Calculations on face-centered cubic Rh(100) coated with a thin melt-quenched SiO2 film (surface cell of 116 Å², layer of 39 atoms/nm², ensemble average over 2 samples) with DFT-r2SCAN (remark: a learned potential made the layer) yield a mean Rh-O bond length between added atoms and the substrate of 2.15 Å and a mean Rh-Si bond length between added atoms and the substrate of 2.55 Å.